Simulation summary

According to DFT-LDA, Hg4Zn4Se5S3 [P1] has a heat of formation of -0.49 eV/atom.
At the vdW-DF-cx+SOC level, MnRh [Pm-3m] shows a density of states within about 0.2 eV of the Fermi energy of 0.813 states/eV per atom, a largest single-site spin moment (m_max) of 3.418 μ_B and a maximum absolute local orbital moment of 0.026 μ_B. When MnRh (tetragonal CuAu (L1_0) type, P4/mmm) is measured, the ordered moment is 2.3 μB (for Mn, 77 K, neutron diffraction).